{"compound": "Sc2CaSnO6", "space_group": "R3", "method": "MACE-MPA-0 (machine-learned potential)", "average volume per atom [A^3/atom]": 12.9}
{"compound": "tetragonal aluminum niobium oxide AlNbO4", "space_group": "P-4m2", "method": "MS2", "remark": "doubtful", "m_e* [m₀]": 0.75}
{"compound": "trigonal indium gallium nitride InGaN2", "space_group": "P3m1", "method": "GFN1-xTB (tight binding)", "lowest Γ-point phonon frequency excluding acoustic modes (imaginary reported as negative) [cm⁻¹]": 78.77}
{"compound": "rhombohedral SnSiGe2", "space_group": "R3m", "system": "under biaxial strain of +1.6% in the (0001) plane", "method": "GGA-PBE", "relative change in the (0001) interplanar spacing [%]": -0.615}
{"compound": "trigonal indium gallium aluminum phosphide InGaAlP3", "space_group": "P3m1", "method": "PET-OMat-S (machine-learned potential)", "lowest Γ-point phonon frequency excluding acoustic modes (imaginary reported as negative) [cm⁻¹]": 58.03}
{"compound": "trigonal SnSi5C6", "space_group": "P3m1", "method": "HSE06@PBE", "theoretical bandgap [eV]": 1.57}
{"compound": "B2 AlTi", "method": "SevenNet-l3i5 (machine-learned potential)", "average volume per atom [A^3/atom]": 16.2}
{"compound": "trigonal thallium indium phosphide TlIn2P3", "space_group": "P3m1", "system": "uniaxial strain ε = +1.5% along [1-100]", "method": "GGA-PBEsol", "average volume per atom [A^3/atom]": 26.1}